Simulation summary

Formula & Symmetry & System & Method & Remark & Relaxation volume ΔV$_{rel}$ of the 0 charge state [Å3] & Slope of the defect formation energy versus biaxial strain in the (001) plane (tensile positive) for charge state 0 [meV/%] & Lowest slope of formation energy vs. tensile strain among defect orientations, uniaxial stress along [100], charge 0 [meV/%] & dE_f/dε for uniaxial stress ∥ [100] (ε > 0 in tension, q = 0, max. over orientations) [meV/%] \\
\hline
anatase TiO2 & I41/amd & Al on Ti's site next to interstitial H, in its lowest form at each charge & DD-r²SCAN & not checked against measurements & -1.9 & -3 & -9 & 6 \\